DFT results

[hybrid DFT (HSE06)] monoclinic HfO2, Ba-for-Hf substitution complexed with Cu in an interstitial position (Ba_Hf–Cu_i), charge 0, spin 1/2, about C1 symmetry, nucleus: O with 1 Cu at 1.93 Å and 3 Hf at 2.13 to 2.21 Å, 1.93 Å from the atom with the most spin: principal ¹⁷O hyperfine value (smallest in size) = -16.9 MHz, principal ¹⁷O hyperfine value (middle in size) = -17.0 MHz, principal ¹⁷O hyperfine value (largest in size) = -69.5 MHz, core-polarization part of the isotropic ¹⁷O hyperfine coupling = 14.1 MHz
[hybrid DFT (HSE06)] α-Al2O3, Hf-for-Al substitution complexed with a N-for-O substitution (Hf_Al–N_O), charge +1, spin 1/2, about C1 symmetry, nucleus: O with 3 Al at 1.85 to 2.02 Å and 1 Hf at 1.97 Å, 4.06 Å from the atom with the most spin: principal ¹⁷O hyperfine value (smallest in size) = -1.83 MHz, principal ¹⁷O hyperfine value (middle in size) = -1.95 MHz, principal ¹⁷O hyperfine value (largest in size) = -10.7 MHz, core-polarization part of the isotropic ¹⁷O hyperfine coupling = 2.32 MHz